Calculated properties

Q: What does GGA-PBE give for a neutral vacancy on the phosphorus sublattice in ordered Ga0.5Al0.5P0.5Sb0.5 [#160] (28-atom cell)?
A: The density of states within about 0.4 eV of the Fermi energy is 0.218 states/eV per atom.

Q: What does PBEsol+U give for ordered CuIn0.5Al0.5O2 [#12]?
A: The calculated largest energy gap near the Fermi level is 0.929 eV and the calculated gap between the highest occupied and lowest unoccupied levels is 0.929 eV.

Task: estimate the r²SCAN result for ordered Al0.25In0.75 [#139].
Answer: bulk modulus B 47 GPa

Q: What does r²SCAN give for substitutional tin on the antimony site in SrCuSb [#194] (1 in 8)?
A: The density of states within about 0.4 eV of the Fermi energy is 0.157 states/eV per atom.

Task: estimate the r²SCAN result for a sheet of Sb2Te3 (antimony tritelluride) [#166] (2 layers).
Answer: electron affinity (EA) 4.2 eV

As measured, HfC (Fm-3m) has a work function of 3.4 eV.
Task: estimate the WC+SOC result for rock-salt hafnium(IV) carbide (001) [#225] (7.0 Å film).
Answer: WF 3.9 eV

Q: What does r²SCAN give for ordered ZnS0.8Te0.2 [#119]?
A: The mean atomic volume is 21 Å³ per atom.

Task: estimate the MACE-MPA-0+D3(BJ) (machine-learned potential) result for KBrF6 (potassium hexafluorobromate(V)) [#148].
Answer: mean atomic volume 16 Å³ per atom

Q: What does GGA-PBEsol give for ordered AlP0.75As0.25 (11-20) [#160] (9.8 Å film)?
A: The calculated energy band gap is 0.8 eV.

Q: What does GGA-PBEsol give for TiCoNi2Al2 [#38]?
A: The density of states within about 0.4 eV of the Fermi energy is 0.668 states/eV per atom.

Q: What does r²SCAN give for the (010) surface of SnSi5 [Imm2] (5.9 Å film, hydrogen-capped)?
A: The electron affinity (EA) is 3.1 eV.

Task: estimate the GGA-PBEsol result for the (010) surface of Hf3O8 [Cmmm] (16.8 Å film).
Answer: density of states within about 0.2 eV of the Fermi energy 1.287 states/eV per atom